First-principles data

1. ZrCoPt2, thin film exposing the (100) face, thickness ≈ 8 Å, indexed as {110} in the underlying tetragonal cell, Ni substituted for the outermost Co: PBEsol net magnetization 0.1 μ_B/atom
2. LaIr4B4(001) surface [P4_2/n], 4.0 Å thick: HSE06 WF 4.5 eV
3. CuAl5(101) surface [P4/mmm], 5.4 Å thick: PBEsol density of states N(E) averaged over approximately E_F ± 0.2 eV 0.496 states/eV per atom
4. Ta2W [P-3m1], (10-11) surface, 9.2 Å film: HSE06 calculated E_gap 0.0 eV